First-principles data

When ScCuGa2 in Cmcm, No. 63 is calculated with r2SCAN meta-GGA, the Debye temperature (elastic) is 408.5 K.
We ran HSE06 hybrid DFT on Yb2O2S in P-3m1, No. 164 (3 GPa) and found that its Debye temperature (elastic) is 406.1 K.
When TaCoPtAl5 in Pmm2, No. 25 (using the TaCoNiAl5 cell parameters) is calculated with r2SCAN meta-GGA, the Debye temperature (elastic) is 470.7 K.
When In2MnZnF6 in Fm-3m, No. 225 is calculated with DFT (PBEsol), the Debye temperature (elastic) is 294.4 K.
When TaHg3 in P-6m2, No. 187 is calculated with DFT (PBEsol), the Debye temperature (elastic) is 173.1 K.
When Ti3Nb3Pt2 in Pmm2, No. 25 is calculated with DFT (PBEsol), the Debye temperature (elastic) is 401.9 K.
When MnP-type PdSi in Pnma is calculated with r2SCAN meta-GGA, the Debye temperature (elastic) is 414.1 K.
We ran SevenNet-0 (machine-learned potential) on InYSe2 in Cmme, No. 67 and found that its Debye temperature (elastic) is 162.0 K.